We ran r²SCAN on Na2ZnGeO4 [Pc] (remark: signs depend on the cell's orientation) and found that its piezoelectric constant d31 is 0.4 pC/N, its piezoelectric constant d32 is -0.5 pC/N, its piezoelectric constant d33 is 0.0 pC/N and its piezoelectric constant d35 is -7.4 pC/N.

When wurtzite-derived Zn<sub>2</sub>PN<sub>3</sub> is calculated with r²SCAN (remark: signs depend on the cell's orientation), the piezoelectric constant d15 is -3.5 pC/N, the piezoelectric constant d24 is -1.5 pC/N, the piezoelectric constant d31 is -1.2 pC/N, the piezoelectric constant d32 is -1.4 pC/N and the piezoelectric constant d33 is 3.4 pC/N.

We ran r2SCAN+rVV10 and r2SCAN on Cd<sub>3</sub>TeS<sub>2</sub> [Fdd2] (remark: signs depend on the cell's orientation) and found that its piezoelectric constant d15 is -10.6 pC/N, its piezoelectric constant d24 is 10.8 pC/N, its piezoelectric constant d31 is -5.1 pC/N, its piezoelectric constant d32 is 5.2 pC/N and its piezoelectric constant d33 is 0.2 pC/N.

We ran r²SCAN on MgBeS2 [I-42d] (remark: signs depend on the cell's orientation) and found that its piezoelectric constant d14 is 1.9 pC/N and its piezoelectric constant d36 is 7.2 pC/N.

When ScAs<sub>3</sub>O<sub>9</sub> [Cc] is calculated with r²SCAN (remark: signs depend on the cell's orientation), the piezoelectric constant d11 is -0.2 pC/N, the piezoelectric constant d12 is 2.1 pC/N, the piezoelectric constant d13 is 0.5 pC/N, the piezoelectric constant d15 is 0.1 pC/N, the piezoelectric constant d24 is -6.3 pC/N and the piezoelectric constant d26 is -0.3 pC/N.

We ran r2SCAN+U and HSE06 on SrCoRuO6 [P312] (remark: signs depend on the cell's orientation) and found that its piezoelectric constant d14 is -7.4 pC/N and its piezoelectric constant d22 is -4.1 pC/N.

We ran r²SCAN on Mg<sub>3</sub>SeS<sub>2</sub> [Cc] (remark: signs depend on the cell's orientation) and found that its piezoelectric constant d11 is 3.8 pC/N, its piezoelectric constant d12 is -3.8 pC/N, its piezoelectric constant d13 is 0.0 pC/N, its piezoelectric constant d15 is 5.2 pC/N, its piezoelectric constant d24 is 5.4 pC/N and its piezoelectric constant d26 is -7.5 pC/N.

When MgZnO<sub>2</sub> [I-42d] is calculated with r²SCAN (remark: signs depend on the cell's orientation), the piezoelectric constant d14 is 10.4 pC/N and the piezoelectric constant d36 is 10.2 pC/N.

When rhombohedral KIO<sub>3</sub> is calculated with r²SCAN (remark: signs depend on the cell's orientation), the piezoelectric constant d15 is -54.6 pC/N, the piezoelectric constant d22 is -6.7 pC/N, the piezoelectric constant d31 is 7.8 pC/N and the piezoelectric constant d33 is -63.3 pC/N.

When GeO<sub>2</sub> [C2] is calculated with r²SCAN (remark: signs depend on the cell's orientation), the piezoelectric constant d14 is -8.7 pC/N, the piezoelectric constant d16 is -1.8 pC/N, the piezoelectric constant d21 is 1.6 pC/N, the piezoelectric constant d22 is -2.9 pC/N, the piezoelectric constant d23 is 1.0 pC/N and the piezoelectric constant d25 is 1.0 pC/N.

When YBi<sub>2</sub>MnO<sub>6</sub> [P1] is calculated with r2SCAN+U and HSE06 (remark: signs depend on the cell's orientation), the piezoelectric constant d31 is -1.3 pC/N, the piezoelectric constant d32 is -4.7 pC/N, the piezoelectric constant d33 is 16.7 pC/N, the piezoelectric constant d34 is 6.2 pC/N, the piezoelectric constant d35 is -11.6 pC/N and the piezoelectric constant d36 is -1.6 pC/N.

We ran r²SCAN on Cu2ZnSiSeS3 [Cm] (remark: signs depend on the cell's orientation) and found that its piezoelectric constant d31 is 0.4 pC/N, its piezoelectric constant d32 is -0.8 pC/N, its piezoelectric constant d33 is 0.9 pC/N and its piezoelectric constant d35 is 0.1 pC/N.

When AgCd<sub>2</sub>InS<sub>4</sub> [Cm] is calculated with r2SCAN+rVV10 and r2SCAN (remark: signs depend on the cell's orientation), the piezoelectric constant d11 is 2.9 pC/N, the piezoelectric constant d12 is -4.7 pC/N, the piezoelectric constant d13 is 0.6 pC/N, the piezoelectric constant d15 is 20.5 pC/N, the piezoelectric constant d24 is -7.5 pC/N and the piezoelectric constant d26 is -13.6 pC/N.

When InTaO<sub>4</sub> [I4<sub>1</sub>md] is calculated with r²SCAN (remark: signs depend on the cell's orientation), the piezoelectric constant d15 is 1.5 pC/N, the piezoelectric constant d31 is -0.1 pC/N and the piezoelectric constant d33 is -1.3 pC/N.

When Sr<sub>6</sub>Sc<sub>2</sub>Al<sub>4</sub>O<sub>15</sub> [C2] is calculated with r²SCAN (remark: signs depend on the cell's orientation), the piezoelectric constant d34 is 1.2 pC/N and the piezoelectric constant d36 is 1.8 pC/N.

We ran r2SCAN+rVV10 and r2SCAN on GeTeSe [P1] (remark: signs depend on the cell's orientation) and found that its piezoelectric constant d21 is 0.8 pC/N, its piezoelectric constant d22 is -3.2 pC/N, its piezoelectric constant d23 is -16.1 pC/N, its piezoelectric constant d24 is 18.6 pC/N, its piezoelectric constant d25 is -29.8 pC/N and its piezoelectric constant d26 is 13.5 pC/N.